Calculated properties

r²SCAN+rVV10 gives the reaction O-H* + Ge(NMe2)4 → O-Ge(NMe2)3* + HNMe2 (first ligand exchange) on hydroxylated α-Al2O3(0001), with 15.3 bridging OH per nm² (1.37 nm² cell) a zero-point correction to the activation barrier (from the adsorbed state) of 0.00 eV, a zero-point correction to the transition-state energy (relative to the separated reactants) of 0.03 eV, a zero-point correction to the adsorption energy before reaction of 0.02 eV and a zero-point correction to the reaction energy (from the separated reactants to the separated products) of -0.04 eV.

rev-vdW-DF2 on r²SCAN+rVV10 geometries gives one CO molecule in amorphous GeSe2 (remark: not checked against measurements; a learned potential made the glass; in some cells a lower path may be missing, or counted from a lower form of the glass, or one of the path's saddles is unconfirmed, so the barrier may be too low, or what the saddle joins is unconfirmed, or the top is approximate, as no saddle converged) a barrier to diffusion (highest point of the easiest path through the glass, relative to the lowest site, median over 5 cells) of 0.79 eV.

ωB97M-V//ωB97X-D3(BJ) predicts that the vapor-phase conversion of Hf(C₂H₅)Cl₃ and Zn(C₂H₅)₂ into Hf(C₂H₅)₂Cl₂ and Zn(C₂H₅)Cl by exchange of ligands has a Eckart tunneling factor at the highest transition state (100 °C) of 1, a Eckart tunneling factor at the highest transition state (200 °C) of 1, a Eckart tunneling factor at the highest transition state (300 °C) of 1 and a Eckart tunneling factor at the highest transition state (400 °C) of 1.

r2SCAN gives Sc,P co-doped antipolar orthorhombic Pbca Hf₀.₅Zr₀.₅O₂ with 9.38% Sc and 9.38% P on the cation sites (relaxed lattice parameters and positions (zero stress), one Hf₁₃Zr₁₃Sc₃P₃O₆₄ SQS, no configurational averaging) (remark: not checked against measurements) an energy relative to the polar Pca21 phase of 54.9 meV per formula unit.

r²SCAN on HSE06 geometries predicts that the Ga_Hf–N_O complex in HfZrO₄ (No. 7) (polar orthorhombic phase, Hf and Zr in alternate (001) planes, charge -1, spin 1/2, on the O site with 2 Hf and 1 Zr at a mean 2.11 Å, about C1 symmetry, nucleus: O with 1 Hf at 2.00 Å, 1 Ga at 2.10 Å and 1 Zr at 2.11 Å, 2.7 Å from the atom with the most spin) (remark: this charge is never the stable one; the sign means little, as η is near 1) has a quadrupole coupling eQVzz/h of ¹⁷O of -1.82 MHz.

HSE06 on r²SCAN geometries gives an O atom (bonded to 1 Ga and 3 Zn; 3.11 Å from the defect) at an O vacancy (charge 0; the missing O was bonded to 2 Ga and 2 Zn; nearest metals Ga at 1.5 Å, Ga at 1.6 Å, Zn at 2.5 Å, Zn at 2.8 Å and Zn at 3.3 Å) in amorphous In-Ga-Zn oxide (In:Ga:Zn = 1:1:4) (remark: such values missed their lab check; a learned potential made the glass; includes a lasting rearrangement of the glass) a quadrupole coupling C_Q of ¹⁷O of -2.30 MHz.

HSE06 ΔSCF on r²SCAN+rVV10 geometries predicts that an O atom (bonded to C; one of 2 alike) of intact adsorbed Co(CO)3(NO) on non-crystalline HfO₂ carrying 6.7 OH per nm² of surface (at a coverage of 0.84/nm²) (remark: its lab check passed, but had no case like this; one small patch, and a learned potential made the glass; less sure, as electrons probably drifted into a level that the hole pulls down) has a core-level O 1s binding energy (from the vacuum level of the adsorbate-free surface, calibrated to one measured line) of 539.26 eV and a core-level O 1s binding-energy shift (relative to the substrate's own line) of 4.91 eV.

rev-vdW-DF2 predicts that Ni(CO) adsorbed on Ni-terminated δ-Ni₂Si(100) (axes b < a < c) precovered with 5.7 CO per nm² (supercell area of 1.05 nm²) has a net Bader charge on the adsorbate of -0.10 e, a work function change on adsorption of 0.08 eV and a highest harmonic wavenumber of the adsorbate of 2026 cm-1.

HSE06 on r²SCAN+rVV10 geometries gives layered hexagonal Zn₀.₆₇Mg₀.₃₃O with its layers held flat and S on 4.17% of the anion sites (relaxed lattice parameters and positions (zero stress), one Zn₃₂Mg₁₆O₄₆S₂ SQS, no configurational averaging) (remark: this method missed its lab check) a theoretical band gap (counting any defect levels) of 2.90 eV.

G0W0@ωB97X-D3(BJ)//ωB97X-D3(BJ) gives gaseous Sn(OH)(iPr-amd) (name: (N,N'-diisopropylacetamidinato)(hydroxo)tin) (remark: not checked against measurements) a binding energy of occupied level 14 (counted from the highest, with levels of like energy grouped) of 15.4 eV, a binding energy of occupied level 15 (counted from the highest, with levels of like energy grouped) of 16.5 eV, a binding energy of occupied level 16 (counted from the highest, with levels of like energy grouped) of 16.9 eV, a binding energy of occupied level 17 (counted from the highest, with levels of like energy grouped) of 17.7 eV, a binding energy of occupied level 18 (counted from the highest, with levels of like energy grouped) of 19.0 eV and a binding energy of occupied level 19 (counted from the highest, with levels of like energy grouped) of 20.3 eV.

HSE06 predicts that In on Si's site near the interface of amorphous SiO2 on amorphous InGaZnO4 (model 2) (5.7 Å into the amorphous SiO2 from interface 1, at a site bonded to 4 O) (remark: one site in one model; this method missed its lab check) has an isotropic O-17 hyperfine coupling of the atom with the most spin (charge state 0) of -44.4 MHz.

LC-ωPBE-D3(BJ)/SMD//B3LYP-D4 predicts that the aqueous cleavage of the In-O bond of In(OH)2(H2O)-OSi(OH)3 (a cluster model of a silicate of In) by H2O2 (keeping its O-O bond) (3 further explicit waters, etchant at 1 mol/L, a path on which the metal first binds the new group) (remark: this method missed its lab check; a structure keeps a stray imaginary mode; the metal has fewer neighbors than in many solids, so may react far more easily than its film; the metal may hold too few waters; ωB97M-V's barriers on metals are below measured ones; forms with a further bridge, which can be much lower, were left out) has a Gibbs energy barrier at 25 °C (largest rise from the reactants or any minimum reached first) of 43.2 kJ/mol and a log10 of the Eyring rate per bond in s⁻¹ (25 °C, 1 mol/L of etchant) of 5.2.